Computed values

Ag1 Al1 Cd2 Te4 (I-42m), (001) biaxial strain, ε_∥ = +3%, ε_⊥ = 0 by HSE06 => calculated bandgap energy 1.5 eV
Hf1 Ir1 Mn1 Rh1 (F-43m) by HSE06 => N(E) within ~0.2 eV of E_F 0.189 states/eV per atom, spin polarization around the Fermi energy 83.48 %, arithmetic mean of the Voigt and Reuss shear moduli 82.26 GPa, polycrystalline Young's modulus (Hill) 217.0 GPa, elastic modulus C11 264.8 GPa, elastic modulus C12 167.8 GPa
ordered TiPtS3.5Te0.5 (Cm) by MACE-MPA-0+D3(BJ) (machine-learned potential) => Debye temperature Θ_D from the average sound velocity 224.4 K
Co3 Ge2 Mn3 Si1 Zr3 (Imm2) by LDA (remark: doubtful: it includes the strain energy of another functional's geometry) => ΔH_f -0.3 eV/atom
Al1 Ni4 Zn3 (I4/mmm) by LDA => ΔH_f -0.4 eV/atom
Al1 Co3 Ti2 (R-3m) by AM05 => average volume per atom 12 Å³/atom
C1 Si3 (R-3m) by PBEsol => lowest optical-branch frequency at the BZ center (negative for an imaginary mode) 87.31 cm⁻¹
Ag2YGaSe4 (I-4) by PBEsol => arithmetic mean of the Voigt and Reuss shear moduli 8.12 GPa, polycrystalline Young's modulus (Hill) 23.22 GPa, elastic modulus C11 59.45 GPa, elastic modulus C12 49.83 GPa, elastic modulus C13 52.04 GPa
AgIn2PSe2 (I-4m2), +0.5% biaxial strain in the (001) plane by optPBE-vdW => strain-induced change in total energy 0.208 meV/atom, average in-plane stress (tensile positive) 0.238 GPa
ordered MoGe0.25Sn0.75 (P-43m) by PBEsol => ΔH_f 1.6 eV/atom
TiCuB (Cmcm), -0.75% biaxial strain in the (001) plane by r²SCAN+D3(BJ) => N(E) within ~0.2 eV of E_F 0.322 states/eV per atom, strain-induced change in total energy 1.553 meV/atom, average in-plane stress (tensile positive) -3.111 GPa
H1 I1 S1 Sr1 (P63mc), fixed SrHSBr cell by PET-OMat-S (machine-learned potential) (remark: without LO-TO splitting) => highest optical phonon frequency at Γ 2617 cm⁻¹